{"compound": "Zr2N", "space_group": "#136", "system": "Hf_Zr, site fraction 1/16", "method": "r2SCAN+rVV10", "remark": "doubtful: it includes the strain energy of another functional's geometry", "substitution energy [eV]": 0.01}
{"compound": "4H-SiC", "space_group": "P63mc", "system": "P substituting for Si (site 2 of 2), under +1.2% of biaxial strain in the (0001) plane, 1 in 16", "method": "RPBE", "remark": "doubtful: it includes the strain energy of another functional's geometry", "substitution energy [eV]": 2.11}
{"compound": "HgCdSTe(11-20)", "space_group": "#160", "system": "t_film = 6.7 Å", "method": "PBEsol", "remark": "doubtful: it includes the strain energy of another functional's geometry", "specific surface energy [J/m²]": 0.29}
{"compound": "InGaAl2N4", "space_group": "#111", "system": "Ge_Ga, biaxial ε∥ = +1% on (001), doping level 1/4", "method": "PBE", "theoretical widest band gap in the vicinity of the Fermi level [eV]": 1.805, "theoretical gap between the highest occupied and lowest unoccupied levels [eV]": 0.000}
{"compound": "orthorhombic PtGe(001)", "system": "t_film = 6.1 Å", "method": "optB88-vdW", "work function [eV]": 4.80}
{"compound": "α-BeO(10-10)", "system": "t_film = 18.7 Å", "method": "PBEsol", "specific surface energy [J/m²]": 1.52}
{"compound": "simple cubic Se", "experiment": "Se (phase not stated): bulk modulus = 9.1 GPa (measurement temperature between 1 and 300 K)", "method": "r2SCAN", "compression modulus [GPa]": 78}
{"compound": "Co3Pd2(110)", "space_group": "#139", "system": "t_film = 7.4 Å", "method": "PBE", "D(E) averaged from about 0.2 eV below to about 0.2 eV above EF [states/eV per atom]": 1.034, "spin polarization near the Fermi level [%]": -73.25, "maximum site-projected spin moment [Bohr magnetons]": 2.099}
{"compound": "Cs2RbI3", "space_group": "#139", "system": "Cs_Rb (q = 0), 30-atom cell, μi = μi(pure element)", "method": "LDA", "energy of formation [eV]": -0.16}
{"compound": "RhCoNi3", "space_group": "#44", "method": "MACE-MPA-0 (machine-learned potential)", "compression modulus [GPa]": 216}
{"compound": "K2PtH4(100)", "space_group": "#139", "system": "t_film = 14.2 Å", "method": "PBEsol", "specific surface energy [J/m²]": 0.25}
{"compound": "Sc3AlIn2N6", "space_group": "#12", "method": "LDA", "remark": "doubtful", "hole effective mass (harmonic mean over directions) [m0]": 0.678}
{"compound": "FePd", "space_group": "P63/mmc", "system": "(10-10) surface, 7.0 Å film", "method": "PBEsol", "magnetization M [Bohr magnetons per atom]": 1.61}
{"compound": "RbKAl2F8", "space_group": "#65", "system": "F_i (q = 0), supercell of 24 atoms", "method": "PBE", "M_tot per cell [Bohr magnetons]": 1, "maximum site-projected spin moment [Bohr magnetons]": 0.599}
{"compound": "K2PbSiTe4", "space_group": "#12", "method": "r2SCAN", "D(E) averaged from about 0.2 eV below to about 0.2 eV above EF [states/eV per atom]": 0.438}
{"compound": "RuFeBr6", "space_group": "#146", "method": "rev-vdW-DF2", "remark": "doubtful", "magnetization M [Bohr magnetons per atom]": 0.46}
{"compound": "HfTiGe2Si2(110)", "space_group": "#22", "system": "t_film = 8.6 Å", "method": "PBEsol", "specific surface energy [J/m²]": 2.08}
{"compound": "PtNiSi2", "space_group": "Pmn21", "method": "MACE-MPA-0 (machine-learned potential)", "mean atomic volume [Å³ per atom]": 13.8}
{"compound": "TiP-type ZrAs(11-20)", "space_group": "#194", "system": "t_film = 3.8 Å", "method": "LDA", "remark": "doubtful: it includes the strain energy of another functional's geometry", "specific surface energy [J/m²]": 1.38}
{"compound": "W2MoSi6", "space_group": "#21", "method": "r2SCAN+rVV10", "remark": "doubtful: it includes the strain energy of another functional's geometry", "formation energy [eV atom⁻¹]": -0.32}
{"compound": "cubic Na3Bi", "system": "V_Bi (q = 0), supercell of 32 atoms", "method": "PBE0", "M_tot per cell [Bohr magnetons]": 1, "maximum site-projected spin moment [Bohr magnetons]": 0.054}
{"compound": "TlIn2P3(11-20)", "space_group": "#156", "system": "t_film = 4.2 Å", "method": "PBEsol", "ionization energy [eV]": 5.29}
{"compound": "Mg2CdHg2S5", "space_group": "#119", "method": "PBE", "hole effective mass (harmonic mean over directions) [m0]": 0.364}
{"compound": "ZrSn2Se6", "space_group": "#12", "system": "2D sheet, 2L", "method": "PBE", "E_vac − E_CBM [eV]": 5.54}
{"compound": "SnPtS4", "system": "2D sheet", "method": "LDA", "E_vac − E_CBM [eV]": 5.05}
{"compound": "MoReS2Se2", "space_group": "#8", "system": "2D sheet, 1 ML", "method": "PBE+D3(BJ)", "D(E) averaged from about 0.2 eV below to about 0.2 eV above EF [states/eV per atom]": 0.484}
{"compound": "Hf3ZrSe8", "space_group": "C2/m", "system": "sheet, 2 layers", "method": "PBE+D3(BJ)", "cleavage energy Ecl [J/m²]": 0.46}
{"compound": "chalcopyrite ZnSnAs2(110)", "system": "t_film = 6.2 Å", "experiment": "bulk ZnSnAs2 (chalcopyrite, I-42d): band gap = 0.73 eV (300 K)", "method": "r2SCAN", "theoretical energy band gap [eV]": 0.27}
{"compound": "CuAl2O4", "space_group": "#141", "method": "PBE", "maximum site-projected spin moment [Bohr magnetons]": 0.618}
{"compound": "Li4NI", "space_group": "R-3m", "method": "HSE06", "theoretical widest band gap in the vicinity of the Fermi level [eV]": 2.655, "theoretical gap between the highest occupied and lowest unoccupied levels [eV]": 2.655}
{"compound": "TiOCl", "space_group": "Pmmn", "method": "r2SCAN+rVV10", "D(E) averaged from about 0.2 eV below to about 0.2 eV above EF [states/eV per atom]": 0.514}
{"compound": "HfTe2", "space_group": "#164", "system": "Te_Hf (q = 0), supercell of 27 atoms", "method": "r2SCAN", "D(E) averaged from about 0.4 eV below to about 0.4 eV above EF [states/eV per atom]": 0.202}